Computed values

| crystal | space group | case | functional | remark | mean electron mass [electron masses] |
|---|---|---|---|---|---|
| FrRbK2Br4 | P2/m | - | r2SCAN | - | 0.38 |
| LiO2Cl | P4_2/ncm | sheet, thickness of 3 layers | PBEsol+D3(BJ) | - | 0.86 |
| WMoSSe3 | P2/m | - | MS1 | doubtful | 0.62 |
| NiRe2O8 | P-3m1 | sheet, 2 layers | vdW-DF2 | doubtful | 4.13 |
| TaPtIn | F-43m | - | r2SCAN | - | 0.23 |
| Zn2SiF8 | C2/m | - | r2SCAN+D3(BJ) | - | 0.52 |
| Na3AgAu2C6 | C2/m | - | MS-PBEl | - | 0.31 |
| Mn2GeBr6 | C2/m | - | rVV10 | doubtful: differences from other cells or methods may come from unequal k-meshes, smearings or other settings | 1.73 |
| Cd3Hg2SeTe4 | Imm2 | - | r2SCAN | - | 0.04 |
| Ti3Br5Cl | Cm | - | r2SCAN+D3(BJ) | doubtful | 1.35 |
| Ba2ZnPAs | P2_1/m | - | PBEsol | - | 0.30 |
| Sr2Ca2SO3 | Imm2 | - | vdW-DF-C09 | - | 0.47 |